First-principles data

an isolated pair of neutral Be and O atoms, lowest electronic state found, classical scattering by the repulsive part of the potential, by centre-of-mass energy | scalar-relativistic ωB97M-V (remark: not checked against measurements) | momentum-transfer cross section at 100 eV 1.08 Å² | momentum-transfer cross section at 300 eV 0.460 Å² | momentum-transfer cross section at 1000 eV 0.160 Å² | momentum-transfer cross section at 3000 eV 0.0495 Å²